Computed values

r²SCAN+rVV10 predicts that the reaction pyrrole → NC4H4* + H* (by N-H scission) on bare copper(111) (0.88 nm² cell) has a transition-state Bader charge of the reacting Cu atom of 0.09 e, a transition-state Bader charge of the reacting N atom of -1.15 e and a transition-state Bader charge of the reacting H atom of 0.04 e.